Calculated properties

DFT-PBE predicts that the RuMo(11$\bar{2}$0) surface (P$\bar{6}$m2) (film thickness 4.2 Å) has an average distance from each atom to its closest neighbor of 2.540 angstrom, a film thickness (nucleus to nucleus) of 2.534 angstrom and a shortest interatomic distance of 2.508 angstrom.